Computed values

| compound | space group | system | theory | remark | result |
|---|---|---|---|---|---|
| orthorhombic gold thallium antimonide AuTlSb | #33 | r2SCAN cell and atomic positions, with b > a > c | LAK + Boltzmann transport with a constant mean free path | the same calculation in r2SCAN missed its lab check; without dispersion, so weakly bound layers or chains may lie too far apart; so anisotropic that a polycrystal's value can lie far from the mean | apparent carrier density from the size of the mean Hall coefficient at 295 K 0.253 ×10²² cm⁻³; Hall mobility at 295 K per nm of mean free path 3.26 cm²/(V s) |
| monoclinic YCI | #12 | r²SCAN geometry, b < a < c setting | r²SCAN+SOC + Boltzmann transport with a constant mean free path | the same calculation in r2SCAN missed its lab check; without dispersion, so weakly bound layers or chains may lie too far apart; so anisotropic that a polycrystal's value can lie far from the mean; numerically unsure, as it hardly conducts in one direction | apparent carrier density from the size of the mean Hall coefficient at 295 K 0.301 ×10²² cm⁻³ |